Computed values

* cubic copper (space group #225), decohesion at a (111) layer of interstitial helium atoms, 4.52 He per nm² or 1 per 4 primitive cells of the plane, neutral cell, cut between atomic planes 2.06 Å apart: r2SCAN (remark: the guests' form in the crystal is probably only metastable) traction at a rigid opening displacement of 0.25 Å 6.79 GPa, traction at a rigid opening displacement of 0.45 Å 8.29 GPa, traction at a rigid opening displacement of 0.58 Å 8.49 GPa, traction at a rigid opening displacement of 0.65 Å 8.42 GPa, traction at a rigid opening displacement of 0.9 Å 7.70 GPa, traction at a rigid opening displacement of 1.4 Å 5.46 GPa